Calculated properties

crystal & symmetry & system & functional & superconducting transition temperature at a doping of 0.1 holes per atom [K] & superconducting transition temperature from anisotropic theory with 0.1 holes per atom [K] & λ at 0.1 holes/atom & ω$_{log}$ at 0.1 holes/atom [meV] \\
\hline
tetragonal Ag2BeGeSe4 & I-4 & carriers: holes, per-atom: 0.1 & GGA-PBEsol & 0.3 & 0.4 & 0.38 & 9.9 \\